## a single Cu adatom at a B step (with a triangular microfacet), with In in every second site of its edge, of Cu(111)
r2SCAN+rVV10 results
remark: the adatom is metastable, as it's lower once it enters or rearranges the surface; the added element's arrangement is assumed
energy at the step's foot relative to the terrace: -0.638 eV

## isolated Ir adatom at an Zn-alloyed A-type step edge on Ir(111) (Zn in alternate edge sites)
PBEsol results
remark: the adatom is metastable, as it's lower once it enters or rearranges the surface; the added element's arrangement is assumed
energy at the step's foot relative to the terrace: -1.486 eV

## one Mo adatom at the triangular-microfaceted B step of the Pt(111) surface
RPBE results
remark: the adatom is metastable, as it's lower once it enters or rearranges the surface
energy at the step's foot relative to the terrace: -0.877 eV

## a single Mo adatom at a close-packed step of Rh(100)
PBEsol results
energy at the step's foot relative to the terrace: -0.397 eV